r2SCAN run on Ni₃Ge₄ in C2/m, monoclinic finished: electron phonon coupling lambda = 0.41, three lowest branches share of lambda = 31 %, superconducting temperature = 0.35 K, superconducting temperature anisotropic = 0.45 K, superconducting temperature by McMillan's formula = 0.41 K, superconducting temperature by Allen and Dynes formula = 0.42 K
r2SCAN run on Ti₃ZnO in Cmcm, orthorhombic finished: electron phonon coupling lambda = 0.41, three lowest branches share of lambda = 21 %, superconducting temperature = 0.56 K, superconducting temperature anisotropic = 0.59 K, superconducting temperature by McMillan's formula = 0.65 K, superconducting temperature by Allen and Dynes formula = 0.66 K
r2SCAN run on SrRhGa₄ in Pmma, orthorhombic finished: electron phonon coupling lambda = 0.45, three lowest branches share of lambda = 19 %, superconducting temperature = 0.44 K, superconducting temperature anisotropic = 0.48 K, superconducting temperature by McMillan's formula = 0.52 K, superconducting temperature by Allen and Dynes formula = 0.53 K
PBEsol with spin–orbit coupling run on LaMg2AuSn in I4mm finished: electron phonon coupling lambda = 0.32, three lowest branches share of lambda = 47 %, superconducting temperature = 0.00 K, superconducting temperature anisotropic = 0.00 K, Sommerfeld coefficient with phonon enhancement = 6.6 mJ/(K² mol of formula units), states of both spins at Fermi level = 0.43 per eV per atom